DFT results

crystal, space group, system, theory, remark, formation energy [eV atom⁻¹], observed
HfZrPt12In2, "I4/mmm, No. 139", -, MACE-MPA-0 (machine-learned potential), -, -0.76, -
La3RuGa2Zn3, P-62m, -, r²SCAN, -, -0.45, -
AgSbS2, "P4mm, No. 99", -, MACE-MPA-0 (machine-learned potential), -, -0.14, "AgSbS2 (phase not stated): formation enthalpy = -103 kJ/mol, or -0.267 eV/atom (298 K, EMF)"
BeCu2GeS4, "Aem2, No. 39", -, HSE06, -, -0.61, -
CuInTe2, "I-42d, No. 122", -, PBEsol, -, -0.22, formation enthalpy = -107.1 kJ/mol
Mo2As2P, "Imm2, No. 44", "Imm2-type order, 10% pairs of dissimilar atoms", PBEsol, -, -0.33, -
YTaN2, "P3m1, No. 156", "P3m1-type order, 25% pairs of dissimilar atoms", r²SCAN, -, -1.47, -
KAu2P, "I-42d, No. 122", -, TPSS, doubtful, -0.27, -
WSnSSe2Te, "P3m1, No. 156", -, SevenNet-l3i5 (machine-learned potential), doubtful: it includes the strain energy of another functional's geometry, -0.18, -
Ag2HgSiSTe3, "Cm, No. 8", -, SevenNet-0 (machine-learned potential), -, -0.19, -
Li2BaAsP, "I4mm, No. 107", -, r²SCAN, -, -1.02, -
AuCu2GaS4, "Ama2, No. 40", -, PBEsol, -, -0.32, -
Ru6Cd5P, "Immm, No. 71", -, r²SCAN, -, 0.20, -
PtCuAl2, "Cmme, No. 67", -, N12, -, -0.60, -
Pd4NiCoSn2, Pmmm, -, MS1, doubtful: it includes the strain energy of another functional's geometry, -0.40, -
Al2B2N3As, P3m1, -, r2SCAN+rVV10, -, -0.40, -